{"compound": "Ir2 P2 Y1", "space_group": "P4/nmm", "method": "DFT (LDA)", "density of states within about 0.2 eV of the Fermi level [states/eV per atom]": 0.348}
{"compound": "Cd2 Pb3 S5", "space_group": "I4/mmm", "system": "biaxially strained by +1.5% in the (100) plane, cell otherwise fixed", "method": "DFT-HSE06", "calculated band gap [eV]": 1.19}